When C on O's site in bixbyite In2O3 in Ia-3 (charge +3, spin 1/2, about C1 symmetry, nucleus: In with 5 O at 2.11 to 2.18 Å, 3.32 Å from the atom with the most spin) is calculated with DD-PBE0 on HSE06 geometries (remark: this charge is never the stable one), the ¹¹⁵In nuclear quadrupole coupling constant is 136 MHz and the net spin within the atom's Voronoi cell is 0.152 electrons.